Task: estimate the r²SCAN+D3(BJ)-ATM+SOC result for substitutional aluminum on the silicon site (site 2 of 2) in Ti5Si4 [P41212, tetragonal] (1 of 16 replaced).
Answer: DOS near EF (about ±0.4 eV) 0.623 states/eV per atom

Task: estimate the LDA result for Zr2Ti5N7 [R-3m, rhombohedral].
Answer: DOS near EF (about ±0.4 eV) 0.399 states/eV per atom

Q: What does HSE12s give for a neutral lanthanum-site vacancy in LaPdGa [P-6m2, hexagonal] (36-site supercell)?
A: The DOS near EF (about ±0.4 eV) is 0.660 states/eV per atom.

Q: What does rMS-RPBEl give for substitutional scandium on the germanium site in Y5Ge3 [P63/mcm, hexagonal] (16.7% Sc-doped)?
A: The DOS near EF (about ±0.4 eV) is 0.840 states/eV per atom.

Q: What does PBEsol give for a neutral germanium-on-silicon antisite defect in Sr2AgGeSi2 [Fmmm, orthorhombic] (24-site supercell)?
A: The DOS near EF (about ±0.4 eV) is 0.250 states/eV per atom.

Q: What does r²SCAN+SOC give for substitutional lanthanum on the tungsten site in WAl5 [P6322, hexagonal] (25% La-doped)?
A: The DOS near EF (about ±0.4 eV) is 0.287 states/eV per atom.

Task: estimate the optPBE-vdW result for a neutral V vacancy in a sheet of HfVS2Se2 (36-atom cell).
Answer: DOS near EF (about ±0.4 eV) 0.423 states/eV per atom, spin polarization near the Fermi level 27.58 %, total spin magnetic moment of the cell 2.739 μB and largest atomic spin magnetic moment 1.224 μB

Q: What does HSE06 give for a neutral hafnium-on-nickel antisite defect in HfNi2As2 [P-3m1, trigonal] (30-site supercell)?
A: The DOS near EF (about ±0.4 eV) is 0.308 states/eV per atom.

Task: estimate the HSE06 result for substitutional fluorine on the oxygen site (3-fold site) in SrCu2O3 [Cmmm, orthorhombic] (16.7% F-doped) (remark: doubtful: it relaxed to a cell whose proportions differ from the given one's by over 8%).
Answer: DOS near EF (about ±0.4 eV) 0.205 states/eV per atom

Task: estimate the HSE06 result for Se substituting for C (next to 6 Zr) in Al4Zr2C5 [C2/m] (1 in 15).
Answer: DOS near EF (about ±0.4 eV) 0.098 states/eV per atom

Task: estimate the PBEsol result for substitutional zinc on the gold site in Heusler ZrAu2In [Fm-3m, cubic] (1 of 16 replaced).
Answer: DOS near EF (about ±0.4 eV) 0.398 states/eV per atom

Task: estimate the TASK result for a neutral vanadium-site vacancy (site 4 of 5) in V11Fe [C2/m, monoclinic] (24-site supercell).
Answer: DOS near EF (about ±0.4 eV) 1.270 states/eV per atom